Within HSE06+BSE, ilmenite CdTiO3 is found to have a binding energy of the lowest zero-momentum exciton of 0.425 eV, a lowest optically allowed excitonic transition energy of 4.276 eV, a reflectivity R(λ = 589 nm) of 17.06 % and an index of refraction at 589 nm of 2.408.
Within HSE06+BSE, a (001) slab of BaMgS2 in Pmmn (t_film = 9.4 Å) is found to have a binding energy of the lowest zero-momentum exciton of 0.759 eV and a lowest optically allowed excitonic transition energy of 2.470 eV.
Within HSE06+BSE, LuClBr2 in C2/m (remark: doubtful) is found to have a binding energy of the lowest zero-momentum exciton of 0.897 eV, a lowest optically allowed excitonic transition energy of 4.619 eV and a refractive index at 589 nm including excitonic effects of 2.011.
Within HSE06+BSE, a (010) slab of Zn2HfO4 in Pbam (t_film = 4.8 Å) is found to have a binding energy of the lowest zero-momentum exciton of 1.471 eV and a lowest optically allowed excitonic transition energy of 3.357 eV.
Within HSE06+BSE, β-cristobalite SiO2 in I-42d is found to have a binding energy of the lowest zero-momentum exciton of 1.392 eV, a reflectivity R(λ = 589 nm) of 4.491 % and an index of refraction at 589 nm of 1.538. Experimentally, SiO2 (quartz) has a refractive index of 1.544 (white light). Experimentally, SiO2 (α-quartz, P3121) has an exciton binding energy of 0.6 eV (single crystal, approximate, absorption edge minus first exciton peak).
Within HSE06+BSE, H2HgNCl in Pmma is found to have a binding energy of the lowest zero-momentum exciton of 0.541 eV and a refractive index at 589 nm including excitonic effects of 2.050.
A sheet of CoTeI in P21/m (1 layer) was studied in HSE06+BSE, where its binding energy of the lowest zero-momentum exciton equals 0.549 eV and its lowest optically allowed excitonic transition energy equals 1.092 eV.
A sheet of AgInP2Se6 in P-31c (1 layer) was studied in G0W0+BSE, where its binding energy of the lowest zero-momentum exciton equals 0.560 eV and its lowest optically allowed excitonic transition energy equals 2.342 eV.